Calculated properties

missing Si atom close to the HfO2/Si(001) heterointerface, 8.5 Å into the Si from interface 2, the lower (001) face of Si against HfO2, at a site bonded to 4 Si by HSE06 (remark: one site in one model) -> net spin moment (charge state -2) 0.00 μB, shortest distance across the vacancy, Si-Si (charge state -2) 2.58 Å
N on Si's site with added H near the interface of nitrided SiO2 on 4H-SiC(11-20), 2.3 Å into the 4H-SiC from interface 1 by HSE06 (remark: one site in one model) -> net spin moment (charge state -1) 1 μB, largest Hirshfeld spin of one atom, on C (charge state -1) 0.35 μB
1T-SnSe2 (monolayer, free-standing), defect: Pd adatom by HSE06 (remark: such sites, shapes and spins missed their lab check) -> net spin moment (charge +2) 0.0 μB, distance from the Pd atom to its nearest neighbour, Se (charge +2) 2.38 Å, height of the Pd atom above the sheet's outer atomic plane (charge +2) 0.19 Å, Bader charge of the Pd atom (charge +2) 0.06 e, net spin moment (charge +1) 1 μB, distance from the Pd atom to its nearest neighbour, Se (charge +1) 2.42 Å
N≡Ge3 in place of •Ge≡Ge3 near the (001) Ge/SiO2 interface, 1.0 Å into the Ge from interface 2 by HSE06 (remark: one site in one model) -> net spin moment (charge state -2) 0.00 μB, length of the N atom's shortest bond, to Ge (charge state -2) 1.887 Å, intrinsic atomic orbital (IAO) charge of the N atom (charge state -2) -0.88 e
missing O atom with S added, near the boundary of amorphous HfO2 on amorphous In2O3, 2.4 Å into the amorphous In2O3 from interface 1 by HSE06 (remark: one site in one model; the passivant doesn't stay bonded at the defect) -> net spin moment (charge state +5) 1 μB, length of the S atom's shortest bond, to O (charge state +5) 1.495 Å, intrinsic atomic orbital (IAO) charge of the S atom (charge state +5) 1.31 e, largest Hirshfeld spin of one atom, on S (charge state +5) 0.48 μB
interstitial W in 42% H a-SiC:H, charge 0, mean over cells' lowest sites by r2SCAN (remark: the glass is a bond-switching model) -> net spin moment 0.0 μB
one Se atom on freestanding graphene with a single-ring hole passivated by 6 H atoms, one on each rim atom, at the transition state for passing through by r²SCAN+rVV10 -> net spin moment 0.00 μB
one N atom on free-standing monolayer h-BN with a divacancy, where it lands by HSE06-D3(BJ) on r²SCAN+rVV10 geometries (remark: bonds of the sheet break open) -> net spin moment 1 μB, size of the largest atomic moment that opposes the main one (in its PAW sphere) 0.57 μB, size of the largest atomic moment (in its PAW sphere) 0.62 μB, computed gap between the filled and empty levels at Γ (in a periodic sheet of 70 atoms) 2.15 eV